First-principles data

- Pd3In (Pm-3m): DFT (LDA) a-axis lattice constant 3.937 angstrom, mass per unit volume 11.81 g/cm^3, average nearest-neighbor distance ⟨dNN⟩ 2.784 angstrom, average bond length from In to its 12 closest atoms 2.784 angstrom
- hexagonal diamond Sn: DFT (LDA) a-axis lattice constant 4.559 angstrom, cell length c 7.496 angstrom